Crystal; Space group; Case; Functional; Volume per atom [Å³/atom]
trigonal Ba3OTe2; P-3m1, trigonal; -; MS0; 35.1
tetragonal FrCs4HBr4; I4/m, tetragonal; uniaxially strained by +1.5% along [100]; PET-MAD-S 1.6 (machine-learned potential); 47.3
tetragonal Rb5NaSOTe; P4mm, tetragonal; -; mBEEF; 42.9
cubic FeRuRhGe (iron ruthenium rhodium germanide); F-43m, cubic; -; LDA; 12.8